DFT results

SevenNet-0 (machine-learned potential) gives monoclinic ordered Mg0.75Hg0.25O (space group P2/m, No. 10) a lowest Γ-point phonon frequency excluding acoustic modes (imaginary reported as negative) of -78.59 1/cm.
SevenNet-l3i5 (machine-learned potential) gives cubic barium yttrium niobate (Ba2YNbO6) (space group Fm-3m, No. 225) a lowest Γ-point phonon frequency excluding acoustic modes (imaginary reported as negative) of -83.79 1/cm.
GGA-PBEsol predicts that rhombohedral NaHgBr2 (space group R-3m, No. 166) (remark: doubtful: it relaxed to a cell whose proportions differ from the given one's by over 8%) has a lowest Γ-point phonon frequency excluding acoustic modes (imaginary reported as negative) of 68.30 1/cm.
GGA-PBEsol gives VN (space group P63/mmc) (+0.5% biaxial strain in the (0001) plane) a lowest Γ-point phonon frequency excluding acoustic modes (imaginary reported as negative) of 251.9 1/cm.
GGA-PBEsol predicts that NaNO2 (space group Imm2) (+1.5% shear strain between [001] and [100]) has a lowest Γ-point phonon frequency excluding acoustic modes (imaginary reported as negative) of 129.1 1/cm, a mean high-frequency relative permittivity of 2.281 and a polarization-averaged long-wavelength refractive index of 1.510. Measurements on unstrained NaNO2 (Imm2) find a refractive index of 1.4125 (single crystal, at 576.2 nm, middle principal value).
GGA-PBE gives ScCu2InO4 (space group P-3m1) a lowest Γ-point phonon frequency excluding acoustic modes (imaginary reported as negative) of 43.78 1/cm.
GGA-PBEsol gives orthorhombic BaPbTi2O6 (space group Pmm2, No. 25) a lowest Γ-point phonon frequency excluding acoustic modes (imaginary reported as negative) of -40.83 1/cm, a mean high-frequency relative permittivity of 6.775 and a polarization-averaged long-wavelength refractive index of 2.603.
GGA-PBEsol gives wurtzite AlAs (space group P63mc) (-3.6% uniaxial strain along [11-20], other dimensions held) a lowest Γ-point phonon frequency excluding acoustic modes (imaginary reported as negative) of 61.77 1/cm and a mean high-frequency relative permittivity of 9.433. Experiment gives unstrained AlAs (F-43m) an electronic permittivity of 8.16 (300 K).
SevenNet-0 (machine-learned potential) predicts that Hf2N2Te (space group P-3m1) has a lowest Γ-point phonon frequency excluding acoustic modes (imaginary reported as negative) of 78.20 1/cm.
MACE-MPA-0 (machine-learned potential) gives monoclinic MnFe4Ni5 (space group P2/m, No. 10) a lowest Γ-point phonon frequency excluding acoustic modes (imaginary reported as negative) of 115.8 1/cm.
GGA-PBE gives a freestanding sheet of vanadium(IV) sulfide (VS2) a lowest Γ-point phonon frequency excluding acoustic modes (imaginary reported as negative) of 198.5 1/cm.
GGA-PBEsol predicts that orthorhombic InGaPSb (space group Pmm2, No. 25) (biaxially strained by +0.8% in the (010) plane) has a lowest Γ-point phonon frequency excluding acoustic modes (imaginary reported as negative) of 52.86 1/cm.
LDA gives Sr2TiSnO6 (space group I4/m) a lowest Γ-point phonon frequency excluding acoustic modes (imaginary reported as negative) of -36.71 1/cm, a mean high-frequency relative permittivity of 4.940, a polarization-averaged long-wavelength refractive index of 2.223 and a birefringence Δn (n_e − n_o) of 0.020.
GGA-PBE gives PbFCl (space group P63/mmc) a lowest Γ-point phonon frequency excluding acoustic modes (imaginary reported as negative) of 23.89 1/cm, a mean high-frequency relative permittivity of 4.536, a polarization-averaged long-wavelength refractive index of 2.130 and a birefringence Δn (n_e − n_o) of -0.001. Experiment gives PbFCl (P4/nmm) a refractive index of 2.15 (single crystal, at 420 nm).
GGA-PBEsol gives ZnIn2SiO6 (space group P4/mmm) a lowest Γ-point phonon frequency excluding acoustic modes (imaginary reported as negative) of -276.9 1/cm.
GGA-PBEsol predicts that GaAl3N4 (space group P3m1) (+1.6% uniaxial strain along [0001]) has a lowest Γ-point phonon frequency excluding acoustic modes (imaginary reported as negative) of 128.7 1/cm, a mean high-frequency relative permittivity of 4.873, a polarization-averaged long-wavelength refractive index of 2.207 and a birefringence Δn (n_e − n_o) of 0.055.